First-principles data

We ran DFT-LDA on AgCuCl6 (R-3) and found that its formation energy per atom is -0.46 eV per atom. We ran r2SCAN+D3(BJ) on PtS₂SeSnTe (P1) and found that its formation energy per atom is -0.42 eV per atom.